Calculated properties

MgAg(10-10) surface (No. 166), 4.3 Å film by GGA-PBEsol => nearest-neighbor distance averaged over all atoms 2.783 angstrom, film thickness measured between the outermost atomic centers 3.056 angstrom, shortest interatomic distance 2.774 angstrom
ZrGe2(001) surface (No. 63), 5.7 Å film by GGA-PBEsol => nearest-neighbor distance averaged over all atoms 2.633 angstrom, film thickness measured between the outermost atomic centers 3.920 angstrom, shortest interatomic distance 2.506 angstrom
FeB-type YNi(010) surface, 4.1 Å film by GGA-PBEsol => nearest-neighbor distance averaged over all atoms 2.459 angstrom, film thickness measured between the outermost atomic centers 2.085 angstrom, shortest interatomic distance 2.293 angstrom
Ni3Zn2Sn2(001) surface (No. 12), 4.7 Å film by GGA-PBEsol => nearest-neighbor distance averaged over all atoms 2.433 angstrom, film thickness measured between the outermost atomic centers 2.994 angstrom, shortest interatomic distance 2.391 angstrom
cubic Na3Bi(110) surface, 16.1 Å film by r²SCAN => nearest-neighbor distance averaged over all atoms 3.177 angstrom, film thickness measured between the outermost atomic centers 14.12 angstrom, shortest interatomic distance 3.109 angstrom
CrSn2, (0001)-oriented film, about 7 Å thick, with Mo for the outermost Cr by GGA-PBEsol => nearest-neighbor distance averaged over all atoms 2.804 angstrom, height difference Δz between the highest and lowest atoms 5.263 angstrom, nearest-neighbor distance between a substituted site and the rest of the film 2.659 angstrom
beta-MoB(001) surface, 7.7 Å film by r²SCAN => nearest-neighbor distance averaged over all atoms 2.038 angstrom, film thickness measured between the outermost atomic centers 6.084 angstrom, shortest interatomic distance 1.796 angstrom
MgZnO2(110) surface (No. 123), 12.6 Å film by LDA => nearest-neighbor distance averaged over all atoms 2.090 angstrom, film thickness measured between the outermost atomic centers 10.61 angstrom, shortest interatomic distance 2.074 angstrom
Ni2PI(010) surface (No. 8), 5.6 Å film by GGA-PBE => nearest-neighbor distance averaged over all atoms 2.273 angstrom, film thickness measured between the outermost atomic centers 4.344 angstrom, shortest interatomic distance 2.171 angstrom
ZrTiSi4(110) surface (No. 22), 8.6 Å film by GGA-PBE => nearest-neighbor distance averaged over all atoms 2.546 angstrom, film thickness measured between the outermost atomic centers 7.733 angstrom, shortest interatomic distance 2.453 angstrom
MoSeTe (P63mc), sheet, 2 layers by rev-vdW-DF2 => nearest-neighbor distance averaged over all atoms 2.610 angstrom, height difference Δz between the highest and lowest atoms 10.27 angstrom, average interlayer spacing 6.771 angstrom
GaNbO4(100) surface (No. 12), 6.0 Å film by GGA-PBEsol => nearest-neighbor distance averaged over all atoms 1.890 angstrom, film thickness measured between the outermost atomic centers 4.228 angstrom, shortest interatomic distance 1.840 angstrom